DFT results

Hf1 Ir1 Mg1 Rh1 (F-43m, No. 216) by DFT (LDA) -> elastic tensor component C44 100.7 GPa, polycrystalline Poisson's ratio ν (Hill average) 0.326, longitudinal wave velocity of the polycrystalline aggregate 4.779 km s⁻¹, isotropic aggregate V_S 2.428 km s⁻¹, θ_D^el 326.0 K
HgZnS2 (Pmc21) by SCAN0 -> computed E_gap 2.44 eV
L12 PtPd3, -3% biaxial strain parallel to (001) by DFT-r2SCAN -> ρ 14.51 g cm⁻³, mean nearest-neighbour (NN) spacing 2.683 Å, shortest bond length from Pd to its first coordination sphere 2.683 Å, longest Pd bond length in the first coordination shell 2.789 Å, out-of-plane strain ε_⊥ for the (001) orientation 4.508 %
Cd1 Hg4 S4 Se1 (R3m, No. 160) by DFT-PBEsol -> formation energy from the elements -0.27 eV atom⁻¹
Cd3 O4 Zn1 (Pm, No. 6), [001], [010] shear strain component = +5.4% by DFT-PBEsol -> strain-induced change in total energy 2.523 meV/atom, tangential stress 1.019 GPa
Ba1 Ge1 Sb1 (P-6m2, No. 187), in the BaGeAs lattice by MS2 (remark: doubtful) -> ⟨v_F⟩ 6.962 10⁵ m/s
Ba2AgMg (Amm2) by DFT-r2SCAN (remark: without LO-TO splitting) -> top zone-centre optical mode 177 cm⁻¹
Nb1 O4 W1 (P-42_1m, No. 113) by DFT-HSE06 -> electronic density of states near the Fermi level (within about 0.4 eV) 0.285 states/eV per atom
K1 Na2 P1 (Fm-3m, No. 225) by DFT (LDA) -> atomic volume 21.6 A^3/atom
S3 Y2 (C2/m, No. 12) by DFT-HSE06 -> mean distance between the yttrium site and the 6 closest atoms 2.743 Å
Al1 Ca1 Pt3 Zn1 (P2/m, No. 10) by DFT-r2SCAN -> atomic volume 17.6 A^3/atom
Na4GaI5 (C2/m) by DFT-r2SCAN -> atomic volume 34.3 A^3/atom
Ga2 In1 Sr1 Zn1 (Imm2, No. 44) by N12 -> atomic volume 21.7 A^3/atom
MnSnNi10 (C2/m) by SOGGA -> magnetization M 0.58 μB/atom
rhombohedral BaTiO3 (R3m, No. 160), +2.25% axial strain in the [11-20] direction by BEEF-vdW -> strain-induced change in total energy 1.047 meV/atom, uniaxial stress (+ tensile, − compressive) 1.712 GPa
Au1 Ba2 Fe1 N1 (P4/mmm, No. 123) by DFT-r2SCAN -> lowest zone-centre optic mode frequency (negative when imaginary) 42.20 cm⁻¹
Ga2 Ge1 Mg1 (P4/mmm, No. 123) by MS-B86bl -> formation energy from the elements -0.07 eV atom⁻¹
CaPd3Ge (P4mm) by DFT-HSE06 -> formation energy from the elements -0.81 eV atom⁻¹
LiAg5Sb2O8 (P-4) by MACE-MPA-0 (machine-learned potential) -> atomic volume 15.6 A^3/atom
F6 Li1 Ru1 (P312, No. 149), +1.2% biaxial strain parallel to (0001) by DD-RSH-CAM -> magnetization M 0.38 μB/atom
Al2 Mg1 Te4 (I-4, No. 82) by DFT-PBEsol -> computed E_gap 2.07 eV
Mo1 Rh1 (P4/mmm, No. 123) by DFT-PBEsol -> electronic density of states near the Fermi level (within about 0.4 eV) 0.636 states/eV per atom, maximum zone-centre phonon frequency ω_max of the modelled cell 240.9 cm⁻¹
LaThN2I (P21/m) by DFT-r2SCAN -> formation energy from the elements -1.95 eV atom⁻¹
C1 Cd1 N2 (R-3m, No. 166) by DFT-PBEsol (remark: without LO-TO splitting) -> top zone-centre optical mode 2042 cm⁻¹
Al1 Nb1 O4 (F-43m, No. 216) by vdW-DF3-opt1 (remark: doubtful) -> m_e* 0.70 m₀
Au1 Pd3 (I4/mmm, No. 139), in the AuCu3 lattice by DFT-r2SCAN -> electrical resistivity at 300 K 5.5 μΩ·cm
Cu4 Ge1 S6 Sn1 (Cm, No. 8) by optB86b-vdW (remark: doubtful: it includes the strain energy of another functional's geometry) -> formation energy from the elements -0.43 eV atom⁻¹
Al1 Br1 S1 (Pmn2_1, No. 31), in the GaSBr lattice by HSE06+D3 (remark: without LO-TO splitting) -> top zone-centre optical mode 483 cm⁻¹
Cs2 H4 Pd1 (P4_2/mnm, No. 136) by DFT-PBEsol -> formation energy from the elements -0.32 eV atom⁻¹
Cu1 In1 Sr1 Zn2 (Imm2, No. 44), in the SrAgZn2In lattice by r2SCAN+SOC -> electronic density of states near the Fermi level (within about 0.2 eV) 0.535 states/eV per atom
MnAgF6 (R-3) by DFT-PBEsol (remark: doubtful: the cells may be in different spin or electronic states, so their differences needn't come from the stated change; without LO-TO splitting) -> top zone-centre optical mode 578 cm⁻¹
SrCaSb4 (P-1) by r2SCAN+rVV10 -> electronic density of states near the Fermi level (within about 0.4 eV) 0.255 states/eV per atom